Calculated properties

* delafossite silver aluminum oxide [R3̄m]: AFQMC atomization energy per atom 5.186 eV/atom
* PbSnTe₂ [P4/nmm], superlattice, 2/2 stacking: AFQMC atomization energy per atom 3.220 eV/atom
* cubic CaSiO3 perovskite [Pm-3m]: AFQMC atomization energy per atom 6.088 eV/atom
* zincblende carborundum: AFQMC atomization energy per atom 6.468 eV/atom; vs lab value: cohesive energy = 1227 kJ/mol (β, 0 K, from formation enthalpies)
* AlAsCsH [P3m1]: AFQMC atomization energy per atom 2.979 eV/atom